Simulation summary

1. SrCaZrTiO6 in No. 85, -2.4% [110] uniaxial strain: PET-OMat-S (machine-learned potential) energy difference ΔE with respect to the unstrained lattice 5.891 meV/atom, uniaxial tensile stress (negative in compression) -6.201 GPa
2. lead(II) zirconate (PbZrO3) in No. 38, (100)-plane biaxial strain: +3%, cell clamped out of plane: RPBE energy difference ΔE with respect to the unstrained lattice 13.84 meV/atom, average in-plane stress (tensile positive) 4.674 GPa